Simulation summary

wurtzite Al0.75Sc0.25N alloyed with Y at 4.17% of the cation sites (0 GPa, Al34Sc12Y2N48 quasirandom supercell, single configuration) was studied in PBEsol (remark: the same calculation in r2SCAN+rVV10 missed its lab check), where its thickness-extensional coupling factor squared, k_t² equals 18.2 %.

B on Si's site next to interstitial C in diamond cubic Si [Fd-3m] (charge 0, spin 1/2, about C2v symmetry, nucleus: Si with 1 B at 2.04 Å and 3 Si at 2.34 to 2.39 Å, 2.97 Å from the atom with the most spin, mean of 2 alike) was studied in HSE06 (remark: the isotropic part lacks core polarization), where its isotropic hyperfine constant a(²⁹Si) equals -124 MHz and its anisotropic part b of the silicon-29 hyperfine interaction (where A∥ = a + 2b) equals -8.08 MHz.

The reaction In(Me2amd)3* → In vacancy + In(Me2amd)3(g) (Me2amd = N,N'-dimethylacetamidinate) at a top In atom (originally bonded to 6 F) on InF3 surface with (01-12) orientation (1.17 nm^2 surface supercell) was studied in rev-vdW-DF2//r2SCAN+rVV10 (remark: not checked against measurements; a state may be metastable; crowded by its periodic images), where its energy required for desorption of the etch product equals 3.41 eV.

a single W adatom on Mo(110) covered by one pseudomorphic Nb layer was studied in RPBE (remark: not checked against measurements; the added element's arrangement is assumed), where its lowest-barrier direction's hop activation energy equals 0.411 eV.

Within ωB97M(2)//PBE0-D3(BJ), the gas-phase reaction TiCp(OMe)3 + NH3 → TiCp(NH2)(OMe)2 + MeOH (remark: not checked against measurements) is found to have a ΔrH(298 K) of 63.9 kJ mol⁻¹.

Within CCSD(T)//ωB97X-D3(BJ), gaseous Cr(CO)2 (name: dicarbonylchromium) (remark: not checked against measurements; a ground state's spin is unsure) is found to have an electron affinity (adiabatic) of 0.77 eV and an anion vertical detachment energy of 0.88 eV.

Within HSE06 on r2SCAN geometries, 4H-SiC (P63mc) with a substitutional Bi concentration of 1.3×10²¹/cm³ (2.78% of C lattice sites) (periodic neutral impurity centers of 3m symmetry, hexagonal site with a first shell of 4 Si, pristine r2SCAN lattice vectors, non-SOC calculation) (remark: not checked against measurements; another form is close in energy, and other methods may prefer it; dopant states pin the Fermi level, so the carrier count is an estimate; the valence band edge is ill-defined) is found to have a computed mean energy of the minority-spin Bi p level in the gap (above the valence band edge) of 0.070 eV, a computed bottom of the minority-spin Bi p level in the gap (above the valence band edge) of -0.040 eV, a computed top of the minority-spin Bi p level in the gap (above the valence band edge) of 0.110 eV, a filling of the minority-spin Bi p level in the gap of 100 % and a share on Bi of the minority-spin Bi p level in the gap of 28 %.

Ga on Al's site in α-Al2O3 [R-3c] (charge -2, Ga relaxed off the site, no free-carrier scattering, 1e20 defects/cm³) was studied in r2SCAN + T-matrix and Boltzmann transport (remark: this method missed its lab check on dopants that give free carriers; the defect's scattering is probably a little low), where its average defect scattering rate of 2 THz phonons from the force-constant difference alone equals 1.3 ns⁻¹, its average defect scattering rate of 3 THz phonons from the force-constant difference alone equals 6.6 ns⁻¹, its average defect scattering rate of 4 THz phonons from the force-constant difference alone equals 25 ns⁻¹, its average defect scattering rate of 6 THz phonons from the force-constant difference alone equals 190 ns⁻¹, its average defect scattering rate of 8 THz phonons from the force-constant difference alone equals 210 ns⁻¹ and its average defect scattering rate of 12 THz phonons from the force-constant difference alone equals 240 ns⁻¹.

gaseous MoOCl(OH)⁺ (doublet, cation of: chloro(hydroxo)oxomolybdenum) was studied in ωB97X-D3(BJ), where its charge on the Mo atom from Hirshfeld population analysis (HPA) equals 1.13 e, its net Hirshfeld charge on the single-atom oxygen ligand of the central molybdenum equals -0.17 e, its charge on the Cl atom from Hirshfeld population analysis (HPA) equals 0.03 e, its net Hirshfeld charge of the hydroxide ligand equals 0.02 e, its spin population (Hirshfeld) of the molybdenum atom equals 0.93 and its Hirshfeld spin population of the monatomic O ligand on the central Mo equals -0.01.

the Tc + Bi system (two neutral atoms in free space) (lowest electronic state found, classical scattering, repulsive part of the potential, vs. center-of-mass energy) was studied in scalar-relativistic ωB97M-V (remark: not checked against measurements), where its transport cross section at 100 eV equals 5.84 Å², its transport cross section at 300 eV equals 3.75 Å², its transport cross section at 1000 eV equals 2.13 Å² and its transport cross section at 3000 eV equals 1.19 Å².

Bi-doped antipolar orthorhombic Pbca ZrO2 with 6.25% Bi on the cation sites and 1.56% charge-compensating O vacancies on the O sites (0 GPa, Zr30Bi2O63 quasirandom supercell, single configuration) was studied in r2SCAN+rVV10, where its volume per cation equals 34.14 Å^3.

Within optB88-vdW//rev-vdW-DF2, SiI3* on Si-terminated t-WSi2(112) (remark: the same calculation in rev-vdW-DF2 missed its lab check) is found to have an energy of formation from HI(g), SiH4(g) and H2(g) of -3.76 eV.

Within r2SCAN+rVV10, a bilayer of H-WSTe (S-W-Te from the bottom) on WSe2 midway between AbA BaB and AbA CbC stacking (site order bottom to top, uppercase = anion, coherently strained layers) (remark: not checked against measurements) is found to have an energy measured from that of the AbA BaB registry of 19.80 meV per unit cell, a distance from the top atomic plane of the lower layer to the bottom atomic plane of the upper layer of 3.282 Å and an electrostatic potential step Δφ across the slab (vacuum above minus below) of 1403.9 mV.

The W_i defect in tetragonal Nb4N3 [I4/mmm] was studied in optB86b-vdW on r2SCAN geometries (remark: not checked against measurements), where its solution energy of W relative to bulk W equals 7.70 eV.

gaseous Sc(NH2)⁺ (doublet, cation of: amidoscandium) was studied in ωB97X-D3(BJ), where its charge on the Sc atom from Hirshfeld population analysis (HPA) equals 1.12 e, its q_Hirshfeld(NH2 ligand) equals -0.12 e, its spin population (Hirshfeld) of the scandium atom equals 1.00 and its Hirshfeld N_α − N_β for the amido ligand equals 0.00.

Within DD-RSH-CAM, Ti on Al's site in InAl7N8 [Cm] (an ordered alloy, on the 4b site with 4 N neighbours at a mean 1.90 Å) (remark: this method missed its lab check on levels) is found to have an emission linewidth at 300 K for hole capture by the 0 charge state of 0.67 eV.

rutile TiO2 with 2 Sn for Ti in 8 formula units (one quasi-random cell, stress-free, space group P1, the ideal rutile cell's axes a ≤ b) was studied in PBEsol (remark: not checked against measurements; functionals disagree on how polar it is; the cell is polar, so this may be a frozen ferroelectric's response; undoped rutile TiO2 comes out much too soft; includes local shifts around the defects), where its ionic polarisation (point-charge model, formal valences) equals 9.6 μC cm⁻².

The reaction Hf(NMe2)4 → C8H23HfN4* + H* (by C-H scission; Hf(NMe2)4 = tetrakis(dimethylamido)hafnium) at a full inhibitor layer of pyrrole (bound by pyrrole → C4H4N* + ½ H2; 4.7 per nm²), less one molecule per cell, on pristine W(110) (simulation cell cross-section 1.48 nm²) was studied in r2SCAN+rVV10 (remark: not checked against measurements), where its E_TS relative to the separated reactants equals -0.39 eV, its activation barrier from the adsorbed state equals 0.80 eV, its increase in TS energy caused by the inhibitor, relative to the uninhibited surface, each at its best site equals 3.23 eV and its adsorbed-product state energy with respect to the isolated reactants equals -0.70 eV.

gaseous RuF2(CO)2⁺ (quartet, cation of: dicarbonyldifluororuthenium) was studied in ωB97X-D3(BJ), where its zero-point energy equals 0.557 eV, its lowest harmonic vibrational frequency equals 76 cm⁻¹ and its maximum harmonic vibrational wavenumber equals 2375 cm⁻¹.

The Al_Si–H_i pair in 4H-carborundum (4H polytype, charge -1, spin 1/2, on the quasi-cubic site of Si, about Cs symmetry, nucleus: Si with 4 C at 1.89 to 1.91 Å and 1 H at 2.02 Å, 2.02 Å from the atom with the most spin) was studied in DD-PBE0 on HSE06 geometries (remark: this charge is never the stable one), where its Voronoi atomic spin population ρ equals 0.016 electrons.

Mg-Hf co-doped h-BN-like GaN (25% Mg, 25% Hf of cation sites), constrained to be planar (0 GPa, Ga24Mg12Hf12N48 quasirandom supercell, single configuration) was studied in r2SCAN+rVV10, where its effective number of nearest neighbors of N equals 4.2 and its average bond length of N equals 2.055 Å.

Within r2SCAN with HSE06 band edges, the Ti_i defect in zeta-diniobium pentoxide (optimal growth conditions for doping, Ti at -3.62 eV on a chemical-potential scale where the pure element is 0) (remark: a lower state may be missing; not checked against measurements) is found to have a defect formation energy of the +4 charge state for E_F at the valence band edge of -12.52 eV and a formation energy (E_F = E_g/2) of -4.40 eV.

Within RPBE on r2SCAN geometries, an Si atom inserted into amorphous W4N (inserted into the largest voids, then relaxed, average over sites) (remark: the same calculation in r2SCAN missed its lab check; a learned potential made the glass; some hops don't start from their lowest state; other atoms move most in some hops; single hops understate the barrier to diffusion) is found to have a lowest single-hop migration barrier of 1.41 eV and a saddle-point solution energy of the lowest-barrier hop vs. bulk Si of 1.83 eV.

Co(CH3N(CH3)CH2CHN(CH3)CH3) adsorbed on Si-terminated CoSi2(111) was studied in rev-vdW-DF2, where its net adsorbate charge (Bader partitioning of the electron density) equals 0.06 e, its adsorbate-induced work function change, one adsorbate per 1.12 nm² equals -2.01 eV and its harmonic ν_max of the adsorbate equals 3058 cm⁻¹.

GaMe adsorbed on α-cristobalite SiO2(101) with 4.9 single silanols per nm² (coverage 0.61 per nm², reacted: split into GaOH (with OH from the surface, unbound) and CH3 (on Si), 1 Ga-C bond opened) was studied in r2SCAN+rVV10 (remark: this method missed its lab check; other products may be lower), where its reactive adsorption energy from the gas (negative if exothermic) equals -1.11 eV.

Within RPBE on r2SCAN+rVV10 geometries, Li single atom on pristine GaS monolayer, free-standing (remark: the same calculation in r2SCAN+rVV10 missed its lab check) is found to have a binding energy at the most stable site, relative to the free atom (positive = bound) of 0.95 eV and an energy of the transition state for crossing the sheet, with the free atom as zero of 0.23 eV.

Within LAK on r2SCAN geometries, a Zn atom (bonded to 5 O at 1.91 to 2.16 Å) in low-density amorphous InGaZnO4 (5.53 g/cm³) (no defects, quench #3) (remark: such values missed their lab check; a learned potential made the glass) is found to have a ⁶⁷Zn NMR quadrupolar coupling parameter C_Q of -9.2 MHz.

A Ga atom (bonded to 4 O; 3.49 Å from the defect) at interstitial H (charge -1; as H on metal; nearest metals Zn at 1.6 Å, Zn at 1.9 Å, Ga at 2.2 Å, Ga at 3.0 Å and Ga at 3.1 Å) in amorphous gallium zinc oxide with an atomic Ga:Zn ratio of 1:1 was studied in r2SCAN (remark: such values missed their lab check; a learned potential made the glass; usually not the lowest form at this charge), where its ⁷¹Ga NMR quadrupolar coupling parameter C_Q equals -10.3 MHz and its EFG tensor asymmetry equals 0.11.

Within optB88-vdW//rev-vdW-DF2, atomic Cl adsorbed on Mo/N-terminated β-Mo2N(001) (remark: the same calculation in rev-vdW-DF2 missed its lab check) is found to have an adsorption energy (negative values indicate binding) of -4.22 eV and a formation energy referenced to gas-phase HCl and H2 of -2.02 eV.

The reaction Mo(CO)6 → Mo(CO)5* + CO at a full inhibitor layer of methanesulfonic acid (bound by MeSO3H + NH2* → CH3SO3* + NH3; 3.4 per nm²), less one molecule per cell, on amorphous Si3N4, surface groups: 4.3 NH2/nm² + 4.3 NH/nm² (1.16 nm² supercell, gas pressure 10 Pa) was studied in transition-state theory on rev-vdW-DF2//r2SCAN+rVV10 (remark: not checked against measurements; its edge-sharing tetrahedra may be unusually reactive; one patch of a glass that a learned potential made; the slab has a lower form; with estimated vibrations), where its log₁₀ of the net reaction rate per surface site (s⁻¹) at 150 °C, side reactions ignored equals -13.3, its log₁₀ of the net reaction rate per surface site (s⁻¹) at 250 °C, side reactions ignored equals -10.8 and its log₁₀ of the net reaction rate per surface site (s⁻¹) at 350 °C, side reactions ignored equals -9.2.

the reaction Ru(C2H5)Cp(CO)2* → Ru(cyclo[CCHCHCHCH])(C2H5)(CO)2* + H* on Ru(10-15) precovered with 8.9 NH per nm² (cell cross-section 1.69 nm^2) was studied in RPBE//rev-vdW-DF2 (remark: the reactant is unbound in this method, so this means little), where its barrier height from the adsorbed reactant to the transition state equals 1.05 eV.

(Mg, La) co-substituted perovskite SrHfO3 (1 Mg on Hf sites and 2 La on Sr sites per 8 formula units) (space group P1, fully optimized lattice, most stable atomic arrangement found) was studied in HSE06 on r2SCAN+rVV10 geometries (remark: not checked against measurements), where its computed E_gap equals 5.7 eV.